compound; symmetry; case; functional; remark; result; observed
tetragonal MoGeSi; I4mm, No. 107; (110) facet, 9.3 Å thick film; DFT-PBE; -; surface energy γ 1.89 J/m2; -
trigonal SnGe7Si4; P3m1, No. 156; -; DFT-r2SCAN; -; "unit-cell parameter a 3.987 Å; lattice parameter c 19.82 Å"; -
AlAs; -; v(Al) (q = 0) center, 32-atom supercell; PBE+D3(BJ); doubtful: the moment doesn't fit the electron count, so bands are partly filled on this k-mesh; "calculated largest gap near EF 1.168 eV; calculated gap between the highest occupied and lowest unoccupied levels 0.000 eV"; undoped AlAs (F-43m): band gap 2.16 eV (approximate)
trigonal ordered In0.5Ga0.5S; P-3m1, No. 164; two-dimensional (2D) nanosheet, 2-layer stack; PBE+D3(BJ); -; ionization potential 6.25 eV; -
rhombohedral In2C3N6; R-3c, No. 167; -; DFT-r2SCAN; -; "one-third of the trace of the high-frequency dielectric tensor 3.829; directionally averaged long-wavelength refractive index 1.957; birefringence Δn (ne − no) 0.582"; -
monoclinic Nb4C3N2; C2/m, No. 12; -; RPBE; -; average DOS within approximately ±0.4 eV of the Fermi level 0.296 states/eV per atom; -
triclinic ordered Sn0.25Si0.75; P1, No. 1; -; DFT-PBEsol; -; "average DOS within approximately ±0.4 eV of the Fermi level 0.137 states/eV per atom; ΔE_mix vs. R-3 Si and R-3 Sn 87.52 meV atom⁻¹"; -
Ge3Si3N8; Cc; neutral N vacancy (site 8 of 8), 28-atom cell; DFT-PBE; -; "mean radial displacement of the defect's first coordination shell (positive outward) -0.062 Å; largest displacement of a host atom 0.146 Å"; -
rhombohedral TiTaC2; R-3m, No. 166; Ti(Ta) (q = 0) center, supercell size: 28 atoms, reference: pure elements; AM05; doubtful: it includes the strain energy of another functional's geometry; formation energy -0.45 eV; -
rhombohedral InGaZnO4; R3m, No. 160; Ge(Ga) center, 1/4 substitution; DFT-r2SCAN; -; substitutional energy 2.13 eV; -
Zr2CN; P4/mmm; -; DFT-PBEsol; -; mean atomic volume 12.3 Å^3/atom; -
TiO; -; film, in (10-11) orientation,, ~7 Å thick, outermost O replaced by Se; DFT-PBEsol; -; "average nearest-neighbor distance 2.024 Å; separation of the outermost nuclei along the surface normal 8.266 Å; minimum distance d_min from a substitution site to any atom in the rest of the slab 2.423 Å"; -